Simulation summary

[vdW-DF-cx] cubic Rh2P [No. 225]: mean density of states in a window of roughly ±0.2 eV centred on EF = 0.322 states/eV per atom, Fermi-surface average of vF = 8.519 10⁵ m/s, polycrystalline shear modulus in the Voigt-Reuss-Hill approximation = 89.03 GPa, E_VRH = 237.7 GPa, C11 = 485.6 GPa, C12 = 116.7 GPa
[PBE] ZnNiPCl [I-4m2]: formation enthalpy = -0.18 eV atom⁻¹